| Formula | Symmetry | Method | 450 nm reflectance [%] | 550 nm reflectance [%] | 633 nm reflectance [%] | 650 nm reflectance [%] |
|---|---|---|---|---|---|---|
| PdAsTe | P213 | r²SCAN | 58 | 49 | 52 | 52 |
| Pt2Ir2La3Ge4 | Immm | r²SCAN | 41 | 39 | 44 | 44 |
| Pd3Mg2Sc3 | P63/mcm | r²SCAN | 45 | 59 | 64 | 65 |
| skutterudite Pt4LaGe12 | - | r²SCAN | 53 | 48 | 45 | 44 |
| Pt2NiMg4 | R-3m | r²SCAN | 60 | 56 | 63 | 66 |
| Mg2NbIn4 | I4/mmm | r²SCAN | 57 | 49 | 47 | 47 |
| WTa4GeB2 | I4/mcm | r²SCAN | 49 | 50 | 52 | 52 |
| Bi2SbAs3 | Pmmn | r2SCAN+rVV10 | 90 | 90 | 89 | 89 |